First-principles data

DFT-HSE06 run on LiIrTe2 (R-3m) finished: enthalpy of formation = -0.59 eV atom⁻¹
DFT-r2SCAN run on IrPt3 (Pmmm) finished: enthalpy of formation = 0.06 eV atom⁻¹
DFT-HSE06 run on tetragonal Al4NiZn3 (P4/mmm, no. 123) (remark: doubtful: it includes the strain energy of another functional's geometry) finished: enthalpy of formation = -0.13 eV atom⁻¹
PET-OMAD-S (machine-learned potential) run on cubic Hf3NbCN3 (Pm-3m, no. 221) finished: enthalpy of formation = -1.55 eV atom⁻¹
PET-OMat-S (machine-learned potential) run on trigonal Mg2HgZnS4 (P3m1, no. 156) finished: enthalpy of formation = -0.93 eV atom⁻¹
PET-OMAD-S (machine-learned potential) run on orthorhombic ordered W0.5Mo0.5 (Cmmm, no. 65) finished: enthalpy of formation = 0.00 eV atom⁻¹
DFT-r2SCAN run on monoclinic Li4AgAu3O4 (C2/m, no. 12) finished: enthalpy of formation = -1.01 eV atom⁻¹
rVV10 run on monoclinic BiSb3Te6 (Cm, no. 8) finished: enthalpy of formation = -0.13 eV atom⁻¹
WC run on CaCd2Ag2 (I4/mmm) (remark: doubtful: it includes the strain energy of another functional's geometry) finished: enthalpy of formation = -0.16 eV atom⁻¹
r2SCAN+rVV10 run on trigonal NiCo2Si2 (P3m1, no. 156) finished: enthalpy of formation = -0.29 eV atom⁻¹
PET-OMat-S+D3(BJ) (machine-learned potential) run on trigonal SrMg5Bi4 (P-3m1, no. 164) finished: enthalpy of formation = -0.35 eV atom⁻¹
DFT-r2SCAN run on trigonal ordered Rb0.5K2.5P (P3m1, no. 156) finished: enthalpy of formation = -0.34 eV atom⁻¹
SG4 run on monoclinic Ga6Sb3Se2S (C2/m, no. 12) finished: enthalpy of formation = -0.16 eV atom⁻¹
MACE-MPA-0 (machine-learned potential) run on cubic Ti3Cu (Fm-3m, no. 225) finished: enthalpy of formation = 0.09 eV atom⁻¹
DFT-PBEsol run on rhombohedral InGa5AlSb7 (R3m, no. 160) finished: enthalpy of formation = -0.10 eV atom⁻¹
DFT-r2SCAN run on trigonal InGa2Al3N6 (P3m1, no. 156) finished: enthalpy of formation = -0.98 eV atom⁻¹
rev-vdW-DF2 run on monoclinic YGaI4 (C2/m, no. 12) (remark: doubtful: it includes the strain energy of another functional's geometry) finished: enthalpy of formation = -1.36 eV atom⁻¹
DFT-PBEsol run on SrCaCu2 (Fm-3m) finished: enthalpy of formation = 0.07 eV atom⁻¹
MACE-MPA-0 (machine-learned potential) run on Ta2HfMoP4 (Pmm2) finished: enthalpy of formation = -0.86 eV atom⁻¹
DFT-PBEsol run on trigonal Ru3Zr2Si (P-3m1, no. 164) finished: enthalpy of formation = -0.68 eV atom⁻¹
PET-OMat-S (machine-learned potential) run on tetragonal Hf4PbGeAs6 (I-42m, no. 121) finished: enthalpy of formation = -0.55 eV atom⁻¹
MS0 run on Zr2GaC (P63/mmc) finished: enthalpy of formation = -0.79 eV atom⁻¹
TPSS run on Cu2TiP2 (P-3m1) (remark: doubtful: it includes the strain energy of another functional's geometry) finished: enthalpy of formation = -0.49 eV atom⁻¹
PET-MAD-S 1.6 (machine-learned potential) run on trigonal In2GaAs2Sb (P-3m1, no. 164) finished: enthalpy of formation = -0.05 eV atom⁻¹
MS2 run on tetragonal ordered Ga0.5Al0.5P (P-4m2, no. 115) finished: enthalpy of formation = -0.59 eV atom⁻¹
SG4 run on monoclinic ordered PbSi1.5Ge1.5 (Cm, no. 8) (remark: doubtful: it includes the strain energy of another functional's geometry) finished: enthalpy of formation = 0.28 eV atom⁻¹
r2SCAN+D4 run on monoclinic Sr2SiF8 (C2/m, no. 12) finished: enthalpy of formation = -3.91 eV atom⁻¹
DFT-HSE06 run on orthorhombic ZrSbSe (Immm, no. 71) finished: enthalpy of formation = -1.08 eV atom⁻¹
DFT-PBEsol run on ZrSi4C2Ge3 (Imm2) finished: enthalpy of formation = 0.09 eV atom⁻¹
DFT-r2SCAN run on tetragonal AuZnAl4 (I41/amd, no. 141) finished: enthalpy of formation = -0.24 eV atom⁻¹
PET-OMAD-S (machine-learned potential) run on orthorhombic MgZn3STe2Se (Pmm2, no. 25) finished: enthalpy of formation = -0.64 eV atom⁻¹
MACE-MPA-0 (machine-learned potential) run on monoclinic Li4Sr3SnGeN6 (Cm, no. 8) finished: enthalpy of formation = -0.54 eV atom⁻¹